First-principles data

a learned potential (on structures that it relaxed and DFT didn't) predicts that the barium lanthanum arsenide Ba2La3As4 (space group R-3m) (ion: As, by: vacancy, directions: 1) has a vacancy-mediated As migration barrier (MLIP) of 1.49 eV.